## pristine W(110), tetrakis(dimethylamido)hafnium adsorbed on a full inhibitor layer of 1-hexyne (bound by BuCCH → C6H9* + ½ H2; 5.4 per nm²), 1.48 nm² supercell
transition-state theory on optB88-vdW//r2SCAN+rVV10 results
remark: not checked against measurements; with estimated vibrations
150 °C rate constant for desorption as the intact molecule, as log10(k/s⁻¹): 10.3
250 °C rate constant for desorption as the intact molecule, as log10(k/s⁻¹): 12.0

## gaseous Hf(NMe2)2(OiPr)⁻, anion of: bis(dimethylamido)(isopropoxo)hafnium
ωB97M-V//ωB97X-D3(BJ) results
spin degeneracy of the electronic ground state: 1

## gas-phase reaction PtO2 → PtO + O
optB88-vdW//PBE0-D3(BJ) results
remark: not checked against measurements
reaction enthalpy at 298 K: 522.3 kJ/mol

## Si monovacancy in the vicinity of the Si₀.₇₅Ge₀.₂₅(001)/SiO₂ interface with Si₀.₇₅Ge₀.₂₅ biaxially strained to the Si lattice parameter, 2.0 Å into the Si₀.₇₅Ge₀.₂₅ from interface 2, site bonded to 4 Si
HSE06 hybrid DFT results
remark: one site in one model; one charge is only metastable; the defect moves or rebonds away from this site; includes a wider rearrangement of the stack; not converged with the cell's size; this method missed its lab check; includes rebonding
configuration coordinate displacement ΔQ for the +2/0 transition: 28.1 amu^½ Å